Calculated properties

DFT (r2SCAN) gives chalcopyrite BeSiN2 a ρ of 3.25 g/cm3, an energy above the convex hull of competing phases of -141 meV atom⁻¹ and a cohesion energy of 5.91 eV atom⁻¹. In experiments on BeSiN2 (wurtzite, P63mc), the density is 3.12 g/cm³ (pycnometric).
PBEsol Born-Oppenheimer dynamics with relativistic knock-on kinematics gives the Tl recoil in GaSb under −1.2% strain a threshold electron energy for displacement of 473 keV.
DFT (r2SCAN) predicts that Zn4Cu3S6 (#156) has a ρ of 4.56 g/cm3, an energy above the convex hull of competing phases of 21 meV atom⁻¹, a cohesion energy of 3.40 eV atom⁻¹ and a DOS at the Fermi level of 0.28 per eV per atom.
r2SCAN, averaged at 300 K predicts that PbTlPO4 (#62) has a direction-averaged hole mass of 1.93 m₀.